Formula & Symmetry & System & Theory & Remark & Result \\
\hline
a 6-layer stack of MoS2 in AbA BcB CaC AbA BcB AbA stacking & - & sites lettered from the bottom, anions in capitals & optB86b-vdW & not checked against measurements; this method probably binds layers somewhat too strongly & interlayer binding energy (per interface) 25.24 meV/Å² \\
perovskite (CaTiO$_3$)_8 containing 1 substitutional Ce at Ti positions & - & stress-free, space group P1, pseudocubic axes a ≤ b ≤ c, single domain at 0 K and fixed strain & DFT-LDA & the same calculation in r2SCAN+rVV10 missed its lab check; seems to include a switch that may be irreversible; the cell is polar, so this may be a frozen ferroelectric's response; r2SCAN+rVV10 overestimates undoped CaTiO3's permittivity & permittivity between fields of ±1 MV/cm (along a) 157; polarization induced by 1 MV/cm (along a, in the stiffer sense) 12.11 μC/cm²; energy density stored at 1 MV/cm (along a, in the stiffer sense) 3.24 J/cm³; polarization induced by 1 MV/cm (along a, in the softer sense) 15.45 μC/cm²; energy density stored at 1 MV/cm (along a, in the softer sense) 9.20 J/cm³ \\
SiF$_4$/TiN(111) (Ti-terminated, clean) & - & coverage 1.08 per nm², reacted: split into SiF3 (on Ti) and F (on Ti), 1 Si-F bond opened & rev-vdW-DF2 & the same calculation in r2SCAN+rVV10 missed its lab check; other products may be lower & reactive adsorption energy from the gas (negative if exothermic) -2.98 eV \\
SiO$_2$(101) (α-cristobalite, single SiOH: 4.9 nm⁻²) & - & O atom (in C4H10GaO3; bonded to 2 O) of the adsorbed product of the step O-GaEt2* + O3 → O-GaEt(OOOEt)* (earlier: GaEt3 binds at O-H and loses Et as C2H6), surface coverage 0.61 nm⁻² & r²SCAN ΔSCF on r²SCAN+rVV10 geometries & not checked against measurements; the product may have lower forms; less sure, as electrons probably drifted into a level that the hole pulls down & core-level O 1s binding-energy shift (relative to O bonded to 2 O in gaseous O3) -7.39 eV; final-state (screening) part of the O 1s shift (relative to O bonded to 2 O in gaseous O3) -2.21 eV \\
α-quartz GeO$_2$ & P3$_1$21 & substitutional aluminum impurity at the germanium site neighboring a substitutional fluorine impurity at the oxygen site, charge +1, spin 1/2, about C1 symmetry, nucleus: Ge with 4 O at 1.73 to 1.75 Å, 4.03 Å from the atom with the most spin & PBEsol on HSE06 geometries & HSE06, which gave the structure, may spread the hole too far & quadrupole coupling eQVzz/h of ⁷³Ge 9.71 MHz; net spin on the atom (in its Voronoi cell) -0.001 electrons \\
aqueous cleavage of the Si-O bond of Si(SiH3)3-OH (a cluster model of silicon) by F⁻ & - & microsolvated by 3 extra waters, 1 mol/L etchant, associative route & PBE0-D3(BJ)/SMD//B3LYP-D4 & this method missed its lab check; the change with temperature is unreliable; rough, as its top isn't a saddle & log10 of the Eyring rate per bond in s⁻¹ (80 °C, 1 mol/L of etchant) -1.7 \\
one Rh atom replacing one Al atom 1.1 Å under the Al-terminated (110) face of Al$_3$Ti & - & - & rev-vdW-DF2 & - & height of Rh above the clean surface's top atoms -1.26 Å; displacement of Rh from the lattice site 0.15 Å; distance from Rh to the nearest Al 2.69 Å; distance from Rh to the nearest Ti 2.76 Å; Bader charge of Rh -1.96 e; largest displacement of a host atom 0.16 Å \\
4H-SiC & - & substitutional gallium impurity at the silicon site neighboring a substitutional titanium impurity at the silicon site, 4H polytype, charge 0, spin 1/2, on the hexagonal site of Si and the quasi-cubic site of Si, about Cs symmetry, nucleus: Si with 4 C at 1.86 to 1.89 Å, 1.86 Å from the atom with the most spin, mean of 2 alike & r²SCAN on HSE06 geometries & probably depends on the cell's size; the isotropic part lacks core polarization & isotropic ²⁹Si hyperfine coupling a 9.21 MHz; axial ²⁹Si hyperfine coupling b (A∥ = a + 2b) 0.19 MHz \\